the reaction SiBr2N(CH3)2* → SiBrN(CH3)2* + Br* on Si-terminated Mo5Si3(110) | harmonic transition-state theory on RPBE//rev-vdW-DF2 | log10 of the forward rate constant in s⁻¹ (200 °C): 10.5 | log10 of the forward rate constant in s⁻¹ (300 °C): 10.9 | log10 of the forward rate constant in s⁻¹ (400 °C): 11.3 | log10 of the backward rate constant in s⁻¹ (300 °C, per site at unit coverages): 1.4
H abstraction step Ir(N,N′-dimethylacetamidinate)(CO)₂* → Ir(CH₃NC(CH₃)NCH₂)(CO)₂* + H* on iridium(111) at an B precoverage of 23.6 nm⁻², 1.61 nm² cell, Me-amd: N,N'-dimethylacetamidinate | harmonic transition-state theory on optB88-vdW//rev-vdW-DF2 (remark: the same calculation in rev-vdW-DF2 missed its lab check on clean surfaces' barriers; the surface itself rearranges; the layer rearranges into a higher form than its reference, and a lower one may exist; the search may have missed a lower arrangement of the layer; the barrier may be too low, as DFT didn't follow the whole path) | log10 of the forward rate constant in s⁻¹ (200 °C): 3.4 | log10 of the forward rate constant in s⁻¹ (300 °C): 4.8 | log10 of the forward rate constant in s⁻¹ (400 °C): 5.9 | log10 of the backward rate constant in s⁻¹ (300 °C, per site at unit coverages): -13.4 | log10 of the reaction probability per collision from the gas (300 °C): 0.0
the reaction SiH2I2* → SiHI2* + H* on Si-terminated MnP-type RhSi(011) (axes b < a < c) precovered with 8.8 Cl per nm², 1.58 nm² cell | harmonic transition-state theory on rev-vdW-DF2 (remark: this method missed its lab check on clean surfaces' barriers; no saddle, and the path may rise further) | log10 of the forward rate constant in s⁻¹ (200 °C): 7.9 | log10 of the forward rate constant in s⁻¹ (300 °C): 8.8 | log10 of the forward rate constant in s⁻¹ (400 °C): 9.5 | log10 of the backward rate constant in s⁻¹ (300 °C, per site at unit coverages): 0.5
conversion of adsorbed AlH(CH₃)₂Cl and adsorbed NiCl into adsorbed Al(CH₃)₂Cl and adsorbed NiHCl on Al-terminated NiAl(100) | harmonic transition-state theory on RPBE//rev-vdW-DF2 (remark: a bond is so stretched that an adsorbate may be little more than its pieces; further bonds break past the saddle) | log10 of the forward rate constant in s⁻¹ (200 °C, per site at unit coverages): 6.8 | log10 of the forward rate constant in s⁻¹ (300 °C, per site at unit coverages): 8.1 | log10 of the forward rate constant in s⁻¹ (400 °C, per site at unit coverages): 8.9
the reaction Si3H8* → SiH3SiHSiH3* + H* on Co/Si-terminated CoSi(100) precovered with 8.5 Cl per nm², 1.17 nm² cell | harmonic transition-state theory on rev-vdW-DF2 (remark: this method missed its lab check on clean surfaces' barriers; the surface itself rearranges; it may split as it lands; the layer rearranges into a higher form than its reference, and a lower one may exist; the barrier may be too low, as DFT didn't follow the whole path) | log10 of the forward rate constant in s⁻¹ (200 °C): -3.7 | log10 of the forward rate constant in s⁻¹ (300 °C): -1.2 | log10 of the forward rate constant in s⁻¹ (400 °C): 0.5
HCO* → CH* + O* over the clean Al-terminated D023-ZrAl₃(110) surface | harmonic transition-state theory on rev-vdW-DF2 (remark: this method missed its lab check on barriers) | log10 of the forward rate constant in s⁻¹ (200 °C): 10.7 | log10 of the forward rate constant in s⁻¹ (300 °C): 11.2 | log10 of the forward rate constant in s⁻¹ (400 °C): 11.5 | log10 of the backward rate constant in s⁻¹ (300 °C, per site at unit coverages): -6.7
reaction Ru(MeCp)2* → Ru(cyclo[C(CH2)CHCHCHCH])(MeCp)* + H* on Ru(0001) precovered with 1.3 (MeCp) per nm², periodic surface cell of 1.59 square nanometres | harmonic transition-state theory on r²SCAN+rVV10//rev-vdW-DF2 (remark: the same calculation in rev-vdW-DF2 missed its lab check on clean surfaces' barriers; may be too fast, as any rise to the separated fragments isn't counted) | log10 of the forward rate constant in s⁻¹ (200 °C): 7.8 | log10 of the forward rate constant in s⁻¹ (300 °C): 8.8 | log10 of the forward rate constant in s⁻¹ (400 °C): 9.5
reaction Rh(CH2CHCHCH2)(Cp)* + O* → Rh(Cp)* + CH2CHCHCH2O* on Rh(111) | harmonic transition-state theory on r²SCAN+rVV10//rev-vdW-DF2 (remark: the same calculation in rev-vdW-DF2 missed its lab check on barriers; an adsorbate's ring lies on the surface, and has nearly left its metal; DFT didn't follow the whole path; the slab's lower magnetic state isn't used) | log10 of the forward rate constant in s⁻¹ (200 °C, per site at unit coverages): -10.9 | log10 of the forward rate constant in s⁻¹ (300 °C, per site at unit coverages): -6.9 | log10 of the forward rate constant in s⁻¹ (400 °C, per site at unit coverages): -4.0
the reaction CH2NH2* → CHNH2* + H* on Ni/Si-terminated NiSi(010) (axes b < a < c) | harmonic transition-state theory on optB88-vdW//rev-vdW-DF2 (remark: the same calculation in rev-vdW-DF2 missed its lab check on barriers) | log10 of the forward rate constant in s⁻¹ (200 °C): 0.5 | log10 of the forward rate constant in s⁻¹ (300 °C): 2.9 | log10 of the forward rate constant in s⁻¹ (400 °C): 4.6 | log10 of the backward rate constant in s⁻¹ (300 °C, per site at unit coverages): 4.5
the reaction MoO2I2* → MoOI2* + O* on Mo(321) precovered with 10.8 O per nm², 1.11 nm² cell | harmonic transition-state theory on optB88-vdW//rev-vdW-DF2 (remark: the same calculation in rev-vdW-DF2 missed its lab check on clean surfaces' barriers; the layer rearranges into a higher form than its reference, and a lower one may exist; it may split as it lands; the barrier may be far too high, as the path may not begin at the reactant's lowest pose; the saddle has no imaginary mode on a rigid slab; may be too fast, as any rise to the separated fragments isn't counted) | log10 of the forward rate constant in s⁻¹ (200 °C): 3.4 | log10 of the forward rate constant in s⁻¹ (300 °C): 5.2 | log10 of the forward rate constant in s⁻¹ (400 °C): 6.4
the reaction Pt(CH3)3(Cp)* → Pt(CH3)2(Cp)* + CH3* on Si-terminated PtSi(011) (axes b < a < c) precovered with 5.7 I per nm², 1.58 nm² cell | harmonic transition-state theory on RPBE//rev-vdW-DF2 (remark: the surface itself rearranges; may be too fast, as any rise to the separated fragments isn't counted; the reactant is unbound in this method, so this means little) | log10 of the forward rate constant in s⁻¹ (200 °C): -11.0 | log10 of the forward rate constant in s⁻¹ (300 °C): -6.9 | log10 of the forward rate constant in s⁻¹ (400 °C): -4.0
elementary step cyclo[C(CH₃)(SiCl)CHCHCHCH]* → (MeCp)* + SiCl* on Si-terminated (021) ZrSi₂ in the c < a < b axis convention | harmonic transition-state theory on r²SCAN+rVV10//rev-vdW-DF2 (remark: the same calculation in rev-vdW-DF2 missed its lab check on barriers) | log10 of the forward rate constant in s⁻¹ (200 °C): 10.7 | log10 of the forward rate constant in s⁻¹ (300 °C): 11.2 | log10 of the forward rate constant in s⁻¹ (400 °C): 11.5 | log10 of the backward rate constant in s⁻¹ (300 °C, per site at unit coverages): 2.3
the reaction AlH(CH3)I* → Al(CH3)I* + H* on Al/Cu-terminated η2-CuAl(001) (axes b < c < a) | harmonic transition-state theory on optB88-vdW//rev-vdW-DF2 (remark: the same calculation in rev-vdW-DF2 missed its lab check on barriers; no saddle was found on the path) | log10 of the forward rate constant in s⁻¹ (200 °C): 8.5 | log10 of the forward rate constant in s⁻¹ (300 °C): 9.5 | log10 of the forward rate constant in s⁻¹ (400 °C): 10.3 | log10 of the backward rate constant in s⁻¹ (300 °C, per site at unit coverages): 11.3 | log10 of the reaction probability per collision from the gas (300 °C): 0.0
scission of surface-bound CH₃N(CH₃)NH into surface-bound N(CH₃)₂ and NH on the Hf/N termination of HfN(100) | harmonic transition-state theory on r²SCAN+rVV10//rev-vdW-DF2 (remark: the same calculation in rev-vdW-DF2 missed its lab check on barriers) | log10 of the forward rate constant in s⁻¹ (200 °C): 6.3 | log10 of the forward rate constant in s⁻¹ (300 °C): 7.6 | log10 of the forward rate constant in s⁻¹ (400 °C): 8.5 | log10 of the backward rate constant in s⁻¹ (300 °C, per site at unit coverages): -6.9
SiHCl₃* → SiCl₃* + H* step on Ni-terminated δ-Ni₂Si (100) (indexed with b < a < c) bearing a precoverage of 22.9 Ni per square nanometre, periodic surface cell of 1.05 square nanometres | harmonic transition-state theory on optB88-vdW//rev-vdW-DF2 (remark: the same calculation in rev-vdW-DF2 missed its lab check on clean surfaces' barriers; an adsorbed state may be short-lived; it may split as it lands; the saddle is mainly another motion than the bond's breaking; may be too fast, as any rise to the separated fragments isn't counted) | log10 of the forward rate constant in s⁻¹ (200 °C): 12.3 | log10 of the forward rate constant in s⁻¹ (300 °C): 12.3 | log10 of the forward rate constant in s⁻¹ (400 °C): 12.3
MoO₂Br₂* → MoO₂Br* + Br* on H-precovered, Si-terminated Mo₃Si(110) (14.8 H/nm²), periodic surface cell of 1.35 square nanometres | harmonic transition-state theory on optB88-vdW//rev-vdW-DF2 (remark: the same calculation in rev-vdW-DF2 missed its lab check on clean surfaces' barriers; the layer rearranges into a higher form than its reference, and a lower one may exist; the barrier may be too high, as the path starts above the reactants' lowest state; may be too fast, as any rise to the separated fragments isn't counted) | log10 of the forward rate constant in s⁻¹ (200 °C): -2.3 | log10 of the forward rate constant in s⁻¹ (300 °C): 0.3 | log10 of the forward rate constant in s⁻¹ (400 °C): 2.2
the reaction Ti(CH3)2Cp2* → Ti(CH3)2(Cp)* + (Cp)* on Si-terminated C49-TiSi2(021) (axes a < c < b) | harmonic transition-state theory on r²SCAN+rVV10//rev-vdW-DF2 (remark: the same calculation in rev-vdW-DF2 missed its lab check on barriers; the path may rise further; the barrier may be far too high, as the path may not begin at the reactant's lowest pose; only an estimate, as no saddle converged) | log10 of the forward rate constant in s⁻¹ (200 °C): -1.5 | log10 of the forward rate constant in s⁻¹ (300 °C): 1.2 | log10 of the forward rate constant in s⁻¹ (400 °C): 3.1 | log10 of the backward rate constant in s⁻¹ (300 °C, per site at unit coverages): -0.3 | log10 of the reaction probability per collision from the gas (300 °C): -5.2
scission of surface-bound CH₃NH₂ into surface-bound CH₃ and NH₂ on the Al/Ru termination of RuAl(110) | harmonic transition-state theory on r²SCAN+rVV10//rev-vdW-DF2 (remark: the same calculation in rev-vdW-DF2 missed its lab check on barriers; the slab's lower magnetic state isn't used) | log10 of the forward rate constant in s⁻¹ (200 °C): -8.3 | log10 of the forward rate constant in s⁻¹ (300 °C): -4.6 | log10 of the forward rate constant in s⁻¹ (400 °C): -2.0 | log10 of the backward rate constant in s⁻¹ (300 °C, per site at unit coverages): -8.4 | log10 of the reaction probability per collision from the gas (300 °C): -10.0
the reaction Mo((CH3)3CNH)((CH3)3CN)N* → Mo((CH3)3CN)2N* + H* on Mo/N-terminated β-Mo2N(001) | harmonic transition-state theory on r²SCAN+rVV10//rev-vdW-DF2 (remark: the same calculation in rev-vdW-DF2 missed its lab check on barriers; the program warned about an electronic state; the barrier may be far too high, as the path may not begin at the reactant's lowest pose) | log10 of the forward rate constant in s⁻¹ (200 °C): 1.9 | log10 of the forward rate constant in s⁻¹ (300 °C): 4.0 | log10 of the forward rate constant in s⁻¹ (400 °C): 5.4 | log10 of the backward rate constant in s⁻¹ (300 °C, per site at unit coverages): 2.6
dissociation of adsorbed Ta(CH₃)₃Cl₂ into Ta(CH₃)₃Cl* and Cl* on Al-terminated Al₃Ta(110) bearing 3.6 CH₃CH(CH₂)CH₃ per nm², periodic surface cell of 1.4 square nanometres | harmonic transition-state theory on optB88-vdW//rev-vdW-DF2 (remark: the same calculation in rev-vdW-DF2 missed its lab check on clean surfaces' barriers; the barrier may be too high, as the path starts above the reactants' lowest state; the saddle has no imaginary mode on a rigid slab; the layer rearranges into a higher form than its reference, and a lower one may exist; may be too fast, as any rise to the separated fragments isn't counted) | log10 of the forward rate constant in s⁻¹ (200 °C): 3.2 | log10 of the forward rate constant in s⁻¹ (300 °C): 4.9 | log10 of the forward rate constant in s⁻¹ (400 °C): 6.2 | log10 of the reaction probability per collision from the gas (300 °C, if the layer doesn't block it): -6.9
CH₃CH₂I(ads) → C₂H₅(ads) + I(ads) on the Cu(111) surface | harmonic transition-state theory on RPBE//rev-vdW-DF2 (remark: a structure isn't fully relaxed; the reactant is unbound in this method, so this means little) | log10 of the forward rate constant in s⁻¹ (200 °C): 9.5 | log10 of the forward rate constant in s⁻¹ (300 °C): 10.2 | log10 of the forward rate constant in s⁻¹ (400 °C): 10.8
CH₄* → CH₃* + H* step on Al₃Ti(110) with Al termination and 8.6 CH₃ per nm² preadsorbed, periodic surface cell of 1.4 square nanometres | harmonic transition-state theory on rev-vdW-DF2 (remark: this method missed its lab check on clean surfaces' barriers; the surface itself rearranges; the layer rearranges into a lower form than its reference; an adsorbed state may be short-lived; the layer has a lower arrangement that the search missed; counts from the reactant's rearranged layer; the top may be too high, as its layer is in a higher form than the reactant's; the layer is metastable) | log10 of the forward rate constant in s⁻¹ (200 °C): -17.9 | log10 of the forward rate constant in s⁻¹ (300 °C): -13.0 | log10 of the forward rate constant in s⁻¹ (400 °C): -9.6
splitting of surface-bound PH into adsorbed hydrogen and phosphorus atoms on Pt(111) | harmonic transition-state theory on optB88-vdW//rev-vdW-DF2 (remark: the same calculation in rev-vdW-DF2 missed its lab check on barriers; the saddle is mainly another motion than the bond's breaking) | log10 of the forward rate constant in s⁻¹ (200 °C): 8.1 | log10 of the forward rate constant in s⁻¹ (300 °C): 9.1 | log10 of the forward rate constant in s⁻¹ (400 °C): 9.7 | log10 of the backward rate constant in s⁻¹ (300 °C, per site at unit coverages): 4.3
reaction TaCp2(NH)* → TaCp2N* + H* on N-terminated ε-TaN(10-11) | harmonic transition-state theory on rev-vdW-DF2 (remark: this method missed its lab check on barriers) | log10 of the forward rate constant in s⁻¹ (200 °C): -0.4 | log10 of the forward rate constant in s⁻¹ (300 °C): 2.0 | log10 of the forward rate constant in s⁻¹ (400 °C): 3.7
CH₃* dissociating to CH₂* + H* on Al/Cu-terminated θ-CuAl₂(101) | harmonic transition-state theory on r²SCAN+rVV10//rev-vdW-DF2 (remark: the same calculation in rev-vdW-DF2 missed its lab check on barriers) | log10 of the forward rate constant in s⁻¹ (200 °C): -0.6 | log10 of the forward rate constant in s⁻¹ (300 °C): 1.6 | log10 of the forward rate constant in s⁻¹ (400 °C): 3.2 | log10 of the backward rate constant in s⁻¹ (300 °C, per site at unit coverages): 6.0
H₂O* + I* → HI* + OH* on the Si-terminated HfSi(210) surface (b < c < a) | harmonic transition-state theory on r²SCAN+rVV10//rev-vdW-DF2 (remark: the same calculation in rev-vdW-DF2 missed its lab check on barriers; a lower minimum lies just before the saddle) | log10 of the forward rate constant in s⁻¹ (200 °C, per site at unit coverages): 2.2 | log10 of the forward rate constant in s⁻¹ (300 °C, per site at unit coverages): 4.0 | log10 of the forward rate constant in s⁻¹ (400 °C, per site at unit coverages): 5.3
reaction TiCpCl2* → TiCpCl* + Cl* on Si/Ti-terminated Ti5Si3(0001) | harmonic transition-state theory on optB88-vdW//rev-vdW-DF2 (remark: the same calculation in rev-vdW-DF2 missed its lab check on barriers; the program warned about an electronic state; an adsorbate's ring lies on the surface, and has nearly left its metal) | log10 of the forward rate constant in s⁻¹ (200 °C): 9.1 | log10 of the forward rate constant in s⁻¹ (300 °C): 9.8 | log10 of the forward rate constant in s⁻¹ (400 °C): 10.2
reaction Ni(tmeda)* → Ni(CH3N(CH2)CH2CH2N(CH3)CH3)* + H* on Al-terminated Ni2Al3(10-11), tmeda: tetramethylethylenediamine | harmonic transition-state theory on RPBE//rev-vdW-DF2 | log10 of the forward rate constant in s⁻¹ (200 °C): -1.2 | log10 of the forward rate constant in s⁻¹ (300 °C): 1.2 | log10 of the forward rate constant in s⁻¹ (400 °C): 2.9 | log10 of the backward rate constant in s⁻¹ (300 °C, per site at unit coverages): -1.2
Co(CO)₃(NO)* dissociation to Co(CO)₃* and NO* on the Si-terminated CoSi₂(111) surface at a precoverage of 5.4 N nm⁻², periodic surface cell of 1.12 square nanometres | harmonic transition-state theory on optB88-vdW//rev-vdW-DF2 (remark: the same calculation in rev-vdW-DF2 missed its lab check on clean surfaces' barriers; the surface itself rearranges; the layer rearranges into a higher form than its reference, and a lower one may exist; the layer has a lower arrangement that the search missed; the barrier may be too high, as the path starts above the reactants' lowest state; the saddle has no imaginary mode on a rigid slab; may include a further rebuilding of the surface; the layer is metastable) | log10 of the forward rate constant in s⁻¹ (200 °C): 3.3 | log10 of the forward rate constant in s⁻¹ (300 °C): 4.9 | log10 of the forward rate constant in s⁻¹ (400 °C): 5.9